Q: What does r2SCAN give for ordered MnS₀.₂₅Se₀.₇₅ [Amm2] (remark: not the ground state)?
A: The density is 4.047 g/cm³, the mean distance to the nearest neighbour is 2.505 Å, the lattice constant a is 4.133 Å, the lattice constant b is 8.285 Å, the lattice constant c is 11.71 Å and the mean distance from the Mn site to its 4 nearest neighbours is 2.535 Å.

Q: What does r²SCAN+rVV10 give for SnSTe [P-6m2]?
A: The density is 5.805 g/cm³, the mean distance to the nearest neighbour is 2.843 Å, the lattice constant a is 3.653 Å, the lattice constant c is 13.78 Å and the mean distance from the Sn site to its 6 nearest neighbours is 2.843 Å.

Task: estimate the r2SCAN result for CoAg2AuIn2 [P-4m2].
Answer: density 10.50 g/cm³, mean distance to the nearest neighbour 2.779 Å, lattice constant a 4.065 Å, lattice constant c 6.715 Å and mean distance from the Ag site to its 9 nearest neighbours 2.868 Å

Q: What does r2SCAN give for Sc₂Ni₆B [Fm-3m] ([110] axis strained uniaxially by +1.6%)?
A: The density is 7.100 g/cm³, the mean distance to the nearest neighbour is 2.110 Å, the shortest distance from Sc to its first shell of neighbours is 2.622 Å, the longest distance from Sc to its first shell of neighbours is 2.698 Å and the mean transverse strain is -0.780 %.